r2SCAN predicts that an O atom (bonded to 4 In; 3.65 Å from the defect) at an O vacancy (charge +2; the missing O was bonded to 2 In and 2 Zn; nearest metals Zn at 2.3 Å, In at 2.6 Å, Zn at 2.8 Å, In at 2.8 Å and Ga at 3.1 Å) in amorphous In-Ga-Zn oxide (In:Ga:Zn = 5:1:3) (remark: such values missed their lab check; a learned potential made the glass; includes a lasting rearrangement of the glass) has a ¹⁷O QCC (C_Q) of -1.18 MHz and an EFG tensor asymmetry of 0.67. HSE06 on r2SCAN geometries predicts that an O atom (bonded to 2 Ga and 1 Zn at 1.87 to 1.93 Å) in InGaZnO4 in a low-density amorphous state at 5.53 g/cm³ (defect-free, quenched sample 7) (remark: such values missed their lab check; a learned potential made the glass) has a ¹⁷O QCC (C_Q) of 5.06 MHz. r2SCAN gives an O atom (bonded to 2 In and 1 Zn; to 3 In and 1 Zn without the defect; 1.48 Å from the defect) at interstitial H (charge -1; as a hydroxyl; nearest metals In at 2.4 Å, Zn at 2.6 Å, In at 2.8 Å, In at 2.8 Å and In at 3.1 Å) in amorphous In-Ga-Zn-O (In:Ga:Zn = 4:1:1) (remark: such values missed their lab check; a learned potential made the glass; metals trap two of the electrons, and in HSE06 such forms are almost never as stable as charge +1; includes a lasting rearrangement of the glass) a ¹⁷O QCC (C_Q) of 2.63 MHz and an EFG tensor asymmetry of 0.78. HSE06 on r2SCAN geometries predicts that an O atom (bonded to 1 In, 1 Ga and 2 Zn at 1.89 to 2.25 Å) in amorphous In-Ga-Zn-O (In:Ga:Zn = 4:2:3) (defect-free, quenched sample 6) (remark: such values missed their lab check; a learned potential made the glass) has a ¹⁷O QCC (C_Q) of 3.98 MHz. r2SCAN gives an O atom (bonded to 1 In, 1 Ga and 1 Zn; 2.77 Å from the defect) at an O vacancy (charge 0; the missing O was bonded to 3 In and 1 Ga; nearest metals In at 1.8 Å, Ga at 1.9 Å, In at 2.6 Å, In at 3.4 Å and In at 3.6 Å) in amorphous In-Ga-Zn-O (In:Ga:Zn = 2:1:1) (remark: such values missed their lab check; a learned potential made the glass) a ¹⁷O QCC (C_Q) of 4.84 MHz and an EFG tensor asymmetry of 0.48. r2SCAN with semicore states predicts that an O atom (bonded to 2 In and 1 Ga at 1.99 to 2.32 Å) in amorphous In-Ga-Zn-O (In:Ga:Zn = 3:1:2) (defect-free, quenched sample 2) (remark: such values missed their lab check; a learned potential made the glass) has a ¹⁷O QCC (C_Q) of 4.48 MHz. r2SCAN predicts that an O atom (bonded to 3 In and 1 Zn; 3.49 Å from the defect) at interstitial H (charge -1; as H on metal; nearest metals Zn at 1.7 Å, In at 1.8 Å, Zn at 3.0 Å, In at 3.2 Å and In at 3.3 Å) in amorphous In-Zn oxide (In:Zn = 2:1) (remark: such values missed their lab check; a learned potential made the glass; usually not the lowest form at this charge) has a ¹⁷O QCC (C_Q) of -1.82 MHz and an EFG tensor asymmetry of 0.59. HSE06 on r2SCAN geometries gives an O atom (bonded to 3 Ga; 3.27 Å from the defect) at an O vacancy (charge 0; the missing O was bonded to 3 Ga; nearest metals Ga at 1.6 Å, Ga at 1.6 Å, Ga at 2.3 Å, Ga at 3.3 Å and Ga at 3.7 Å) in amorphous gallium zinc oxide with an atomic Ga:Zn ratio of 5:1 (remark: such values missed their lab check; a learned potential made the glass) a ¹⁷O QCC (C_Q) of 6.30 MHz.